First-principles data

rhombohedral Cs2MoTcCl9 (R3m, no. 160) by r2SCAN+U -> volume per atom 32 Å3/atom
KNaNi2O4 (C2/m), start: r²SCAN by DFT (r2SCAN) -> r²SCAN bandgap before the G₀W₀ correction 0.63 eV
infinite-layer BaFeO2, element: Fe by PBEsol+U+V (U and V by linear response) -> highest PBEsol+U+V on-site magnetic moment 3.35 Bohr magnetons
orthorhombic Bi2PtO2Se2 (Immm, no. 71) by HSE06+D3 -> calculated lowest direct bandgap 1.82 eV, crystal density 10.22 g/cm^3, energy relative to competing phases 59 meV/atom
hexagonal Lu2Ru3Zn (P63/mmc, no. 194) by r2SCAN -> volume per atom 17 Å3/atom
KNa2LiBe2F8 (P-3m1) by r2SCAN -> total magnetic moment per atom 0.0 μB per atom
monoclinic NH4FeS2 (C2/c, no. 15) by r2SCAN -> crystal density 2.17 g/cm^3, energy relative to competing phases -44 meV/atom, cohesive energy (E_coh) 3.55 eV/atom
tetragonal TlAgSe (P4/nmm, no. 129) by r2SCANh -> heat of formation -0.3 eV/atom; vs expt.: TlAgSe (phase not stated): formation enthalpy = -74.3 kJ/mol, or -0.257 eV/atom (298 K, EMF)